Computed values

RuIr2NiAl4 (space group P4mm)
functional: r²SCAN
DOS within ~0.2 eV of E_F: 0.205 states/eV per atom

orthorhombic Sr₂CaAu (space group No. 62), (0 1 0) face, 15.5 Å thick layer
functional: HSE12s
calculated VBM–CBM gap: 0.00 eV

tetragonal Cs₃TaO₄ (space group No. 121), (1 0 0) face, 12.2 Å thick layer
functional: r2SCAN+D3(BJ)-ATM
γ_surf: 0.28 J/m2

monoclinic In₆TeS₂Se₃ (space group No. 8), neutral Te antisite on the S site (Te(S)) (site 2 of 2), 36-site supercell
functional: HSE06+D3(BJ)
calculated largest energy gap near the Fermi level: 1.285 eV
calculated energy gap between occupied and unoccupied states: 1.285 eV

Pt5Ag (space group P4/mmm), (110) surface, 5.9 Å film
functional: EAM (force field)
γ_surf: 2.00 J/m2

Cs2Ga3 (space group I4/mmm), (101) surface, 5.8 Å film
functional: PBEsol
γ_surf: 0.17 J/m2

cubic MgPtPdGe (space group No. 216)
functional: PBEsol
formation energy from the elements: -0.58 eV atom⁻¹

trigonal KCaSbI₆ (space group No. 149), (11-20) face, 3.9 Å thick layer
functional: HSE06
calculated E_g^dir: 2.500 eV

monoclinic InSc₂AlO₆ (space group No. 8)
functional: LDA
directional harmonic mean hole mass ⟨1/m_h*⟩⁻¹: 2.916 m_e

orthorhombic Sc₃Cu₂Ga₃ (space group No. 63), Ge substituting for Ga (Ge(Ga)) (10-fold site), substitution level 1/18
functional: r²SCAN
a-axis length: 4.111 Å
lattice parameter b: 9.886 Å
c: 13.60 Å
mean dopant–neighbour distance over the 10 closest atoms: 2.770 Å
change in average atomic volume: -0.083 %

tetragonal GeSiC (space group No. 109), (1 0 0) face, 10.0 Å thick layer
functional: r²SCAN
γ_surf: 1.24 J/m2

tetragonal TiS₂ (space group No. 141), Ce substituting for Ti (Ce(Ti)), substitution level 1/8
functional: LC-ωPBE
remark: doubtful
calculated largest energy gap near the Fermi level: 4.931 eV
calculated energy gap between occupied and unoccupied states: 4.931 eV
experiment: undoped TiS2 (C6 (CdI2 type), P-3m1): optical gap 0.7 eV (298 K, near-stoichiometric, slightly Ti-rich)

tetragonal MnAu₉Ag₂ (space group No. 123), neutral O interstitial defect (Oᵢ), 24-site supercell
functional: LDA
remark: not the ground state
DOS within ~0.4 eV of E_F: 0.340 states/eV per atom
spin polarisation near the Fermi level: -16.07 %
net spin magnetic moment per cell: 8.942 μ_B
highest spin magnetic moment among all atomic sites: 4.038 μ_B

Sc3TiN4 (space group Cmmm)
functional: r2SCAN+rVV10
DOS within ~0.4 eV of E_F: 0.189 states/eV per atom

tetragonal NbIr₈ (space group No. 139)
functional: LDA
remark: doubtful: it includes the strain energy of another functional's geometry
formation energy from the elements: -0.23 eV atom⁻¹

ScCuSnS3 (space group Cmc21), (110) surface, 3.6 Å film
functional: r2SCAN+SOC
electron affinity (EA): 3.38 eV

monoclinic Ti₅FeN₆ (space group No. 12), (0 1 0) face, 4.5 Å thick layer
functional: r²SCAN
remark: not the ground state
DOS within ~0.2 eV of E_F: 0.427 states/eV per atom
spin polarisation near the Fermi level: 29.17 %
highest spin magnetic moment among all atomic sites: 2.854 μ_B

tetragonal Ru₃RhAl₄ (space group No. 123), (1 1 0) face, 6.3 Å thick layer
functional: PBEsol
γ_surf: 2.50 J/m2

trigonal Sn₂Ge₃C (space group No. 156), N substituting for C (N(C)), substitution level 1/4
functional: r²SCAN
a-axis length: 3.987 Å
c: 9.844 Å
mean dopant–nearest-neighbour distance: 1.952 Å
change in average atomic volume: 0.510 %

cubic MgYPt₂ (space group No. 225)
functional: r²SCAN
DOS within ~0.4 eV of E_F: 0.420 states/eV per atom

monoclinic ordered PbS₀.₂Te₀.₈ (space group No. 12), Na substituting for Pb (Na(Pb)) (next to 6 Te), substitution level 1/15
functional: r²SCAN
energy of substitution: -0.36 eV

monoclinic Mo₂SSe₂Te (space group No. 8)
functional: HSE06+D3
a-axis length: 13.62 Å
lattice parameter b: 3.288 Å
c: 5.666 Å
density ρ: 6.720 g/cm3
mean NN distance: 2.472 Å
conventional unit-cell parameter β: 97.04 degrees

B20 RuGe (space group P213), Si substituting for Ru, 1 in 16
functional: PET-OMat-S (machine-learned potential)
energy of substitution: 1.07 eV

TiTa₂Ru₄Al, (110) film, ~9 Å thick, outermost Al replaced by Ga
functional: SOGGA
work function Φ: 4.55 eV

monoclinic Hf₂Zr₂S₇Te (space group No. 6), vanadium substituting for Zr (next to 4 S and 2 Te), substitution level 1/4
functional: r2SCAN+D3(BJ)
spin polarisation near the Fermi level: 59.04 %

Ge3Si2C (space group P3m1)
functional: PBEsol
lowest q = 0 optical phonon frequency ν_opt (minus sign if imaginary): 71.54 cm-1

monoclinic Pt₂SSe₂Te (space group No. 6), neutral native Se interstitial (Seᵢ), 24-site supercell
functional: HSE06+D3(BJ)
DOS within ~0.4 eV of E_F: 0.161 states/eV per atom

monoclinic BaSi₂ (space group No. 12)
functional: HISS
remark: doubtful: the average over energy may be far from the value at the Fermi level itself, and can even change the other way
DOS within ~0.4 eV of E_F: 0.280 states/eV per atom

WP2 (space group C2/m), Sn substituting for P (8-fold site), 1 in 24
functional: r²SCAN
a-axis length: 8.593 Å
lattice parameter b: 3.210 Å
c: 7.483 Å
mean dopant–neighbour distance over the 8 closest atoms: 2.765 Å
change in average atomic volume: 1.808 %

tetragonal Ba₂Fe₂OSe₂F₂ (space group No. 139), neutral native Fe interstitial (Feᵢ), 36 atoms per supercell, pure elements as reference
functional: LDA
remark: doubtful: it includes the strain energy of another functional's geometry
formation enthalpy: 4.13 eV

wolframite-type MgMoO4 (space group P2/c), Au substituting for Mg, 1 in 4
functional: HSE06
remark: doubtful: it includes the strain energy of another functional's geometry
energy of substitution: 8.20 eV

hexagonal Zr₅AlSb₃ (space group No. 193), Sn substituting for Al (Sn(Al)), substitution level 1/4
functional: vdW-DF2
remark: doubtful: it includes the strain energy of another functional's geometry
energy of substitution: 0.83 eV